A (01-15) slab of rhombohedral BaHf4Se8 (space group R-3m, no. 166) was studied in r2SCAN+rVV10, where its surface energy per unit area equals 0.50 J m⁻².
Within r2SCAN+rVV10, a (10-1) slab of monoclinic Cu2ZnSnTeSe3 (space group Cm, no. 8) is found to have a surface energy per unit area of 0.53 J m⁻².
Within r2SCAN, a (210) slab of orthorhombic SrPdCd4 (space group Pmma, no. 51) is found to have a surface energy per unit area of 0.76 J m⁻².
A (21-30) slab of hexagonal Zr5Pb3Si (space group P63/mcm, no. 193) was studied in r2SCAN, where its surface energy per unit area equals 1.43 J m⁻².